r²SCAN+rVV10//rev-vdW-DF2 run on CH₃CHCH₂ on Si-terminated RhSi(011) (MnP prototype, axes b < a < c) (remark: the same calculation in rev-vdW-DF2 missed its lab check) finished: adsorbate binding energy (negative = attractive) = -1.10 eV, ΔE_form (ref. CH₄(g) and H₂(g)) = 2.07 eV
RPBE//rev-vdW-DF2 run on Hdmpd adsorbed on Ru(0001), Hdmpd: 2,4-dimethyl-1,3-pentadiene (remark: the same calculation in rev-vdW-DF2 missed its lab check) finished: adsorbate binding energy (negative = attractive) = -0.38 eV, ΔE_form (ref. CH₄(g) and H₂(g)) = 6.87 eV
vdW-DF2 run on NO on an otherwise clean Pt(111) surface, non-dissociative adsorption, θ = 0.94 nm⁻² (remark: the same calculation in r2SCAN+rVV10 missed its lab check) finished: electronic adsorption energy ΔE_ads, exothermic negative = -1.47 eV
vdW-DF2 run on H₂O on an otherwise clean W(110) surface, non-dissociative adsorption, θ = 0.88 nm⁻² (remark: the same calculation in r2SCAN+rVV10 missed its lab check) finished: electronic adsorption energy ΔE_ads, exothermic negative = -0.52 eV